First-principles data

double-layer SnSeS / r2SCAN+rVV10 / normal stiffness 43.5 GPa/nm / tangential interface stiffness (Kt) 15.7 GPa/nm / gap between the layers' outermost nuclei 3.07 Å
double-layer IrTe2 / r2SCAN+rVV10 / normal stiffness 117 GPa/nm / tangential interface stiffness (Kt) 45.4 GPa/nm / gap between the layers' outermost nuclei 2.68 Å
bilayer Zr2AsTe2 / r2SCAN+rVV10 / normal stiffness 52.3 GPa/nm / tangential interface stiffness (Kt) 19.3 GPa/nm / gap between the layers' outermost nuclei 3.25 Å
double-layer CuC6N6H4O2 / r2SCAN+rVV10 (remark: this method failed a lab check: normal stiffness) / normal stiffness 70.7 GPa/nm
double-layer Nb3Br8 / r2SCAN+rVV10 (remark: this method failed a lab check: normal stiffness) / normal stiffness 48.5 GPa/nm
bilayer NiI2 / r2SCAN+rVV10 (remark: this method failed a lab check: normal stiffness) / normal stiffness 40.1 GPa/nm
double-layer NbNiTe5 / r2SCAN+rVV10 / normal stiffness 59.3 GPa/nm / tangential interface stiffness (Kt) 11.1 GPa/nm / gap between the layers' outermost nuclei 2.25 Å
double-layer PbSb2Te4 / r2SCAN+rVV10 / normal stiffness 30.5 GPa/nm / tangential interface stiffness (Kt) 17.5 GPa/nm / gap between the layers' outermost nuclei 2.94 Å
double-layer NiCl2O8 / r2SCAN+rVV10 (remark: this method failed a lab check: normal stiffness) / normal stiffness 40.9 GPa/nm
bilayer PbBi2Te2S2 / r2SCAN+rVV10 / normal stiffness 32.0 GPa/nm / tangential interface stiffness (Kt) 13.5 GPa/nm / gap between the layers' outermost nuclei 3.17 Å
double-layer Nb2Se / r2SCAN+rVV10 / normal stiffness 75.9 GPa/nm / tangential interface stiffness (Kt) 31.9 GPa/nm / gap between the layers' outermost nuclei 2.77 Å
double-layer NbRhTe4 / r2SCAN+rVV10 / normal stiffness 55.7 GPa/nm / tangential interface stiffness (Kt) 20.2 GPa/nm / gap between the layers' outermost nuclei 2.71 Å
double-layer HfGeTe / r2SCAN+rVV10 / normal stiffness 35.7 GPa/nm / tangential interface stiffness (Kt) 35.2 GPa/nm / gap between the layers' outermost nuclei 3.03 Å
double-layer HfTeS4 / r2SCAN+rVV10 / normal stiffness 49.9 GPa/nm / tangential interface stiffness (Kt) 13.8 GPa/nm / gap between the layers' outermost nuclei 2.94 Å
bilayer GePSe / r2SCAN+rVV10 / normal stiffness 42.4 GPa/nm / tangential interface stiffness (Kt) 19.6 GPa/nm / gap between the layers' outermost nuclei 2.58 Å
bilayer NbTe2I2 / r2SCAN+rVV10 / normal stiffness 35.4 GPa/nm / tangential interface stiffness (Kt) 8.77 GPa/nm / gap between the layers' outermost nuclei 2.39 Å
double-layer Nb2AgTe4 / r2SCAN+rVV10 / normal stiffness 66.1 GPa/nm / tangential interface stiffness (Kt) 9.74 GPa/nm / gap between the layers' outermost nuclei 3.34 Å